Computed values

Within r²SCAN+rVV10, Cu/Zn(0001) (single adatom) (remark: this method missed its lab check on barriers; a lower route may have been missed) is found to have an E_exch, barrier for swapping with a top-layer atom of 0.456 eV.